{"formula": "amorphous oxide of In and Ga in the atomic ratio 2:1", "case": "O atom (bonded to 3 In and 1 Ga; 2.57 Å from the defect) at interstitial H (charge -1; as H on metal; nearest metals In at 1.9 Å, In at 1.9 Å, Ga at 2.5 Å, Ga at 2.6 Å and In at 3.2 Å)", "xc": "LAK on r2SCAN geometries", "remark": "such values missed their lab check; a learned potential made the glass; usually not the lowest form at this charge; includes a lasting rearrangement of the glass", "C_Q (e²qQ/h) of ¹⁷O [MHz]": 2.26}
{"formula": "InGaZnO4 quenched into the amorphous state at 3 K ps⁻¹", "case": "O atom (bonded to 1 In, 1 Ga and 1 Zn; 3.44 Å from the defect) at interstitial H (charge +1; as a hydroxyl; nearest metals Zn at 2.4 Å, Zn at 2.5 Å, In at 2.6 Å, Ga at 2.9 Å and In at 3.0 Å)", "xc": "HSE06 on r2SCAN geometries", "remark": "such values missed their lab check; a learned potential made the glass; includes a lasting rearrangement of the glass", "C_Q (e²qQ/h) of ¹⁷O [MHz]": 4.28}